With TM, we obtain for Cs4BiSb3N4 (Cm) (remark: doubtful: it includes the strain energy of another functional's geometry) an energy of mixing from CsBiN and CsSbN in the C2/m structure of -0.652 meV/atom. With HISS, we obtain for BaNi2Pb2O7 (I4/mmm) (fixed BaNi2Sn2O7 cell) a magnetic moment of 0.33 μB/atom. With PET-OMAD-S+D3(BJ) (machine-learned potential), we obtain for Ga2TeSe (P-6m2) (+2.4% uniaxial strain along [11-20]) (remark: without LO-TO splitting) a highest zone-center phonon of 294 cm-1. Calculations on VRuGa (I4mm) with DFT-PBEsol yield a lowest optical phonon at the zone centre (negative if imaginary) of 189.6 cm⁻¹, a resistivity from phonons at 300 K (in the basal plane) of 20.89 μΩ cm, a resistivity from phonons at 300 K (along c) of 28.06 μΩ cm, an electron-phonon coupling constant λ of 0.249 and an electrons' mean free path at 300 K of 7.218 nm.